First-principles data

compound & symmetry & system & functional & remark & result \\
\hline
the second intermediate in the aqueous cleavage of the Ge-Ge bond of Ge(GeH3)(SiH3)(OH)-GeH3 (a cluster model of SiGe) by HF2⁻ & - & 3 further explicit waters, etchant at 1 mol/L, direct path with no adduct; at this point: with the bond broken and a new group on the center & ωB97M-V/SMD//B3LYP-D4 & - & IAO partial charge of the central Ge 0.96 e; IAO charge on the leaving Ge -0.40 e \\
Ru(EtCp)2 adsorbed on TiN(111), with a full layer of NH in the places of the next N & - & coverage 0.68 per nm², intact & r2SCAN+rVV10 & an idealized termination & deformation energy of the surface 0.02 eV; deformation energy of the adsorbate 0.01 eV; adsorbate-surface interaction energy relative to the deformed fragments -0.95 eV; non-local van der Waals contribution to the adsorption energy -0.69 eV \\
CuAl$_{2}$ & I4/mcm & $\mathrm{S_{i}}$ center, 1 bar S$_{2}$ atmosphere, in the absence of compound formation & DFT (r2SCAN) & not checked against measurements & common logarithm of the equilibrium S-to-host atom ratio in solid solution at 100 °C -3.0; common logarithm of the equilibrium S-to-host atom ratio in solid solution at 400 °C -4.1; common logarithm of the equilibrium S-to-host atom ratio in solid solution at 800 °C -4.5 \\
amorphous Si$_{28}$B$_{24}$N$_{54}$C$_{8}$H$_{10}$ cell representing SiBCN with 8 at.% H & - & reaction Si-N + H2 → Si-H + H-N of one molecule with one Si-N bond, lowest identified by screening such bonds & r2SCAN+rVV10 & this method missed its lab check on reaction energies; the glass is a bond-switching model; this glass's gap and easiest reactions may be those of defects & ΔE$_{rxn}$ (vs. free molecule + empty glass, negative = favourable) -1.77 eV \\
AlN(0001) surface terminated by NH$_{2}$ on three quarters of the top Al and by NH$_{3}$ on the remaining quarter & - & pyridine adsorbed, 1.00 nm² supercell & transition-state theory on optB88-vdW//r2SCAN+rVV10 & not checked against measurements; the polar slab has an unscreened field & Arrhenius desorption activation energy of the intact molecule at 250 °C 0.49 eV; base-10 logarithm of the rate constant for desorption of the intact molecule in s⁻¹ at 150 °C 10.0; base-10 logarithm of the rate constant for desorption of the intact molecule in s⁻¹ at 250 °C 11.1; base-10 logarithm of the rate constant for desorption of the intact molecule in s⁻¹ at 350 °C 11.9; base-10 logarithm of the rate constant for desorption of the intact molecule in s⁻¹ at 450 °C 12.4 \\
MoNiP$_{2}$ & P6$_{3}$/mmc & - & r2SCAN + Boltzmann transport with electron-phonon scattering & this method missed its lab check & a-axis phonon-limited resistivity at 295 K 21.8 μΩ-cm; c-axis phonon-limited resistivity at 295 K 20.9 μΩ-cm; phonon-limited ρ (295 K, from direction-averaged σ) 21.5 μΩ-cm; electron mean free path at 295 K, ρλ/ρ$_{ph}$ 9.71 nm \\
perovskite (SrTiO$_{3}$)_8 containing 1 Ti-site Al and 1 O-site F & - & lowest-energy configuration found, zero stress, space group P1, pseudocubic axes with a ≤ b ≤ c & DFT (LDA) & not checked against measurements & a 3.829 Å; unit cell parameter b 3.847 Å; cell parameter along the c axis 3.858 Å; volume per f.u. 56.81 Å^3; mean interoctahedral B–X–B bond angle 171.2 °; largest departure of a unit-cell angle from 90° 0.1 ° \\
oxygen vacancy (V_O) close to the interface between amorphous Al$_{2}$O$_{3}$ and amorphous InGaZn$_{4}$O$_{7}$ & - & 1.4 Å into the amorphous InGaZn4O7 from interface 2, total charge 0, reaction: the O vacancy + H2 → 2 H on its cations & r2SCAN+rVV10 + transition-state theory with a kT/h prefactor & one path at one site in one model; the reactants have a lower arrangement; not checked against measurements & log10 of the zero-point-energy-corrected forward reaction frequency in Hz (s⁻¹) at 125 °C 7.2; log10 of the zero-point-energy-corrected forward reaction frequency in Hz (s⁻¹) at 400 °C 9.7 \\
InAs & - & $\mathrm{Al_{In}}$ center, N$_{defect}$ = 1E+20 cm-3, zero defect charge & PBEsol (partly with r2SCAN force constants) + T-matrix and Boltzmann transport & the same calculation in r2SCAN missed its lab check; the host's gap nearly or wholly closes in this functional & average phonon-defect scattering rate at 0.5 THz due to the mass difference only 0.042 ns⁻¹; average phonon-defect scattering rate at 1 THz due to the mass difference only 0.98 ns⁻¹; average phonon-defect scattering rate at 1.5 THz due to the mass difference only 14 ns⁻¹; average phonon-defect scattering rate at 2 THz due to the mass difference only 34 ns⁻¹ \\
AlH$_{3}$(N(CH$_{3}$)$_{3}$)* → AlH$_{2}$(N(CH$_{3}$)$_{3}$)* + H* on Al/Rh-terminated RhAl(110) & - & - & optB88-vdW//rev-vdW-DF2 & this method puts whole depositions too far uphill & Δ$_{r}$E for separately adsorbed species 0.00 eV \\
pristine RuAl (110) facet & - & surface Ru atom (bonded to 2 H, 6 Al and 4 Ru, and to B of the adsorbate; 0.3 Å above the adsorbate-free surface's top heavy atom) beside intact adsorbed B2H6, θ = 1.00 nm⁻² & r2SCAN on r2SCAN+rVV10 geometries & at best metastable, as a reacted form is lower & ground-state Bader charge of Ru -1.32 e; q$_{Bader}$(Ru) with the core hole (hole charge included) -1.23 e \\
hydrogen-passivated silicon (001) 2×1 surface at −1.5% strain parallel to the surface & - & reaction Si2H6(g) + H* → SiH3* + SiH4(g) (exchange with a surface group; the molecule's Si atom gives one of its own H atoms to the leaving group, and takes the surface's) at a surface Si atom, 2.29 nm² surface cell & r2SCAN+rVV10 & not checked against measurements & energy of adsorption before reaction, with negative values for bound states -0.32 eV; reaction energy from separated reactants to separated products -0.29 eV; E$_{rxn}$ with the gaseous product still adsorbed, relative to the separated reactants -0.43 eV; E$_{des}$ of the gaseous product 0.15 eV \\